Mn3NbO8 (space group Cc) by r2SCAN+U → elastic stiffness C44 52.7 GPa, elastic stiffness C55 51.8 GPa, elastic stiffness C66 89.3 GPa, elastic stiffness C15 12.8 GPa, elastic stiffness C25 -6.3 GPa, elastic stiffness C35 4.8 GPa
MgAg2Au3 (space group Cmmm) by r²SCAN → elastic stiffness C11 142 GPa, elastic stiffness C12 92.7 GPa, elastic stiffness C13 110 GPa, elastic stiffness C22 143 GPa, elastic stiffness C23 110 GPa, elastic stiffness C33 142 GPa
LaRuIrP2 (space group I-4m2) by r²SCAN → elastic stiffness C11 297 GPa, elastic stiffness C12 122 GPa, elastic stiffness C13 80.0 GPa, elastic stiffness C33 151 GPa, elastic stiffness C44 14.3 GPa, elastic stiffness C66 144 GPa
LiH2PO3 (lithium dihydrogen phosphite) (space group Pna21) by r²SCAN → elastic stiffness C44 14.3 GPa, elastic stiffness C55 15.9 GPa, elastic stiffness C66 18.1 GPa